| crystal | space group | method | remark | result |
|---|---|---|---|---|
| Bi2Te | I41/amd | r2SCAN+rVV10 | - | resistivity times mean free path along worst axis 29.7 ×10⁻¹⁶ Ω m² |
| TmMo₂SbO₉ | C2/c | r²SCAN | 4f levels left out | computed least direct gap 3.47 eV; computed band gap with spin-orbit coupling 3.41 eV; computed least direct gap with spin-orbit coupling 3.46 eV |